Simulation summary

Task: estimate the DFT (LDA) result for a neutral Cd monovacancy (V_Cd) (site 7 of 7) in Cd7HgS7Se (R3m) (48-atom cell, from the pure elements) (remark: doubtful: it includes the strain energy of another functional's geometry).
Answer: ΔE_f 4.16 eV

Q: What does OFR2 give for a neutral Ge monovacancy (V_Ge) (site 3 of 3) in Y2Pt3PdGe4 (P-4m2) (30-atom cell, from the pure elements) (remark: doubtful: it includes the strain energy of another functional's geometry)?
A: The ΔE_f is 2.30 eV.

Q: What does AM05 give for a neutral Ge monovacancy (V_Ge) (site 1 of 6) in Ge6SiC (P1) (32-atom cell, from the pure elements) (remark: doubtful: it includes the strain energy of another functional's geometry)?
A: The ΔE_f is 1.54 eV.

Task: estimate the PET-OMat-S (machine-learned potential) result for a neutral Sn interstitial in Mg4In4Sn (I4/mmm) (27-atom cell, from the pure elements).
Answer: ΔE_f 1.70 eV

Task: estimate the DFT (r2SCAN) result for a neutral native Li interstitial (Li_i) in LiAg3I4 (I-42m) (32-atom cell, from the pure elements).
Answer: ΔE_f 0.56 eV

Q: What does MACE-MPA-0 (machine-learned potential) give for a neutral native O interstitial (O_i) in SrInB2O6 (R-3) (40-atom cell, from the pure elements)?
A: The ΔE_f is 0.75 eV.

Q: What does PET-MAD-S 1.6 (machine-learned potential) give for a neutral Cu interstitial defect (Cu_i) in Ge6SSe4Te (P1) (24-atom cell, from the pure elements) (remark: doubtful: this method may have relaxed the cell to another structure than the given one)?
A: The ΔE_f is 0.97 eV.

Q: What does DFT-PBEsol give for a neutral Mn monovacancy (v_Mn) in VMnGaC (P-3m1) (32-atom cell, from the pure elements)?
A: The ΔE_f is 2.12 eV.

Task: estimate the r2SCAN+SOC result for a neutral Pt monovacancy (V_Pt) (site 1 of 4) in YPt9Ga2 (P4/mmm) (24-atom cell, from the pure elements) (remark: doubtful: it includes the strain energy of another functional's geometry).
Answer: ΔE_f 1.45 eV

Q: What does N12 give for a neutral Rh monovacancy (V_Rh) (next to 12 Rh) in MoRh7 (Fm-3m) (32-atom cell, Rh-rich) (remark: doubtful: it includes the strain energy of another functional's geometry)?
A: The ΔE_f is 2.32 eV.

Task: estimate the DFT (LDA) result for a neutral K vacancy (14-fold site) in K2Li2SSe (P4mm) (24-atom cell, from the pure elements) (remark: doubtful: it includes the strain energy of another functional's geometry).
Answer: ΔE_f 2.97 eV

Task: estimate the hybrid DFT (HSE06) result for a neutral Li interstitial in Li2HgHF6 (C2/m) (30-atom cell, from the pure elements) (remark: doubtful: it includes the strain energy of another functional's geometry).
Answer: ΔE_f -5.25 eV

Task: estimate the PET-OMat-S (machine-learned potential) result for a neutral Sn monovacancy (V_Sn) (next to 3 S and 3 Se) in a sheet of Sn2PtS4Se2 (27-atom cell, from the pure elements).
Answer: ΔE_f 2.90 eV

Task: estimate the optB88-vdW result for a neutral Sn interstitial in CuSnSb (P3m1) (27-atom cell, from the pure elements) (remark: doubtful: it includes the strain energy of another functional's geometry).
Answer: ΔE_f -0.15 eV

Q: What does WC give for a neutral P monovacancy (V_P) (site 2 of 4) in CdAl4P4Se (R3m) (40-atom cell, from the pure elements) (remark: doubtful: it includes the strain energy of another functional's geometry)?
A: The ΔE_f is 4.02 eV.

Q: What does MS1 give for a neutral Al-on-Y antisite (Al_Y) (17-fold site) in Y3Ru2Al9 (Immm) (28-atom cell, from the pure elements) (remark: doubtful: it includes the strain energy of another functional's geometry)?
A: The ΔE_f is 2.23 eV.